{"formula": "Fe₃Pd₂", "sg": "I4/mmm", "xc": "r2SCAN", "formation energy from the elements [eV per atom]": -0.1}
{"formula": "Cu3Ti3O8", "sg": "C2/m", "xc": "r²SCAN+U", "formation energy from the elements [eV per atom]": -2.3}
{"formula": "CsNdCuTe₃", "sg": "R3m", "xc": "optB86b-vdW", "remark": "4f levels left out", "calculated band gap [eV]": 0.0}
{"formula": "Ta7Co8AlGe8", "sg": "F-43m", "xc": "r2SCAN", "maximum local moment m_max [μ_B]": 0.20, "J_s [T]": 0.05, "absolute DOS spin polarization at E_F [%]": 32, "FM stabilisation energy against the most favourable competing order [meV per magnetic atom]": 7.2}
{"formula": "BP3O6N2", "sg": "P1", "xc": "r2SCAN", "net magnetic moment μ [μB/atom]": 0.0}
{"formula": "NaNbO₂", "sg": "P6₃/mmc", "case": "temperature: 300", "xc": "r2SCAN", "κ_L along the highest-κ direction at 300 K (r2SCAN, BTE) [W/(m·K)]": 41.87, "κ_L (avg., isotopically pure, 300 K, r2SCAN-BTE) [W/(m·K)]": 30.86, "four-phonon contribution to the total scattering rate of heat-carrying phonons at 300 K (BTE, r2SCAN) [%]": 6.5, "mean free path above which phonons carry half of the heat at 300 K (Boltzmann transport, r²SCAN) [nm]": 41.6, "phononic thermal conductivity κ_ph parallel to the crystallographic a axis at 300 K from the BTE at the r2SCAN level [W/(m·K)]": 41.87, "phonon thermal conductivity along b at 300 K from r²SCAN Boltzmann transport calculations [W/(m·K)]": 41.87}
{"formula": "silicon(IV) sulfide", "sg": "P4₂/mcm", "xc": "HSE06", "net magnetic moment μ [μB/atom]": 0.0}
{"formula": "NaBi₂TaO₆(100) surface", "sg": "Pa3̄", "xc": "r2SCAN", "specific surface energy [J/m^2]": 0.8}
{"formula": "Sb₂SeS₂", "sg": "Pnma", "xc": "r²SCAN+rVV10", "smallest principal value of the conduction-band effective mass tensor [m₀]": 0.17, "electron effective mass in the heaviest direction [m₀]": 6.63, "energy of the next band above the CBM at the same k-point, relative to the CBM [eV]": 0.06, "minimum energy separation to the next conduction band for states near the CBM [eV]": 0.00, "splitting between the spin-up and spin-down conduction band minima [eV]": 0.00, "smallest principal effective mass of holes [m₀]": 0.64}
{"formula": "NaNi₂O₄", "sg": "Imma", "xc": "r²SCAN+U", "calculated band gap [eV]": 0.3}
{"formula": "Nb2PdTe6", "sg": "C2/m", "xc": "r²SCAN+rVV10", "atomic volume [A^3/atom]": 27}
{"formula": "PtAu₄H(0001) surface", "sg": "R3̄m", "xc": "r²SCAN+D4", "E_vac − E_F [eV]": 5.3}